Computed values

At the DFT (r2SCAN) level, Mo on one Ru site paired with F displaced from the center of a second, vacant Ru site in ruthenium metal (space group P6_3/mmc) (supercell size: 96 sites) (remark: this method missed its lab check on indium's pairs in Cu and Ag; may include binding to the vacancy beside F; the interaction reaches far, so further shells and periodic images may matter) shows a binding energy of the lowest-energy configuration found (positive = attractive) of 0.458 eV.